{"compound": "KNp3O9", "space_group": "#1", "method": "r2SCAN+U", "largest local spin moment inside an integration sphere [μ_B]": 1.78}
{"compound": "CrIr2", "space_group": "#62", "method": "DFT (r2SCAN)", "Cr 3d projected DOS at the Fermi level (states/eV per Cr atom)": 0.38, "Ir 5d projected DOS at the Fermi level (states/eV per Ir atom)": 0.37}
{"compound": "RbSnSeS2", "space_group": "#2", "method": "r2SCAN+rVV10", "E_above_hull [meV/atom]": 15, "cohesive energy of the solid [eV per atom]": 3.45, "crystallographic density Dx [g cm⁻³]": 3.96, "formation energy per atom including spin-orbit coupling [eV per atom]": -0.815}
{"compound": "CsBiSnBr6", "space_group": "P312", "method": "r2SCAN+rVV10", "magnitude of CQ(Bi) [MHz]": 16.2, "highest NQR transition frequency for Bi [MHz]": 2.70, "electric field gradient Vzz at Sn [×10²¹ V/m²]": -0.094, "electric field gradient asymmetry η at the tin nucleus": 0.00, "electric field gradient Vzz at Br [×10²¹ V/m²]": -16.5, "electric field gradient asymmetry η at the bromine nucleus": 0.96}
{"compound": "K2Sc2As2O", "space_group": "I4/mmm", "method": "DFT (r2SCAN)", "shear modulus μ [GPa]": 30.0, "Young's modulus of elasticity [GPa]": 73.2, "Poisson's ratio σ": 0.22, "crystallographic density Dx [g cm⁻³]": 3.44, "bulk modulus under hydrostatic loading [GPa]": 36.9, "universal elastic anisotropy (AU)": 2.7}
{"compound": "CsCdScSe3", "space_group": "#11", "method": "r2SCAN+rVV10", "E_above_hull [meV/atom]": 42, "cohesive energy of the solid [eV per atom]": 3.87, "crystallographic density Dx [g cm⁻³]": 4.86}
{"compound": "ScPtGa", "space_group": "P-62m", "method": "DFT (r2SCAN)", "ΔHf [eV per atom]": -1.1}
{"compound": "AgAuTe2Se2", "space_group": "P2/c", "method": "r2SCAN+rVV10", "distance between the nearest gold and selenium atoms [Å]": 2.52, "distance between the nearest tellurium and selenium atoms [Å]": 2.60, "distance between the nearest silver and tellurium atoms [Å]": 2.73}
{"compound": "ZrNi12In3", "space_group": "#123", "method": "DFT (r2SCAN)", "density of states at the Fermi level [per eV per atom]": 0.70}
{"compound": "CuAgAu", "space_group": "C2/m", "method": "DFT (r2SCAN)", "σ_abs/V for a small spherical nanoparticle in water at λ = 400–700 nm [μm²/μm³]": 32, "σ_abs/V for a small spherical nanoparticle in water at λ = 700–1350 nm [μm²/μm³]": 1.1}
{"compound": "UPt3", "space_group": "#194", "method": "DFT (r2SCAN)", "ΔHf [eV per atom]": -0.9}
{"compound": "YW2Si2C", "space_group": "P4/mmm", "method": "DFT (r2SCAN)", "mean interband ε″ (800–2500 nm)": 28}